- dicopper oxide (Cu$_{2}$O) in No. 63: r²SCAN+rVV10 E − E(Pn$\bar{3}$m) 95.36 meV atom⁻¹